gaseous SiMe3(OEt), name: ethoxytrimethylsilane | binary-encounter-Bethe (BEB) theory on Hartree-Fock orbitals with an ωB97M-V threshold (remark: not checked against measurements) | peak total electron-impact ionization cross section 18.4 Å² | electron energy at the peak of the ionization cross section 76 eV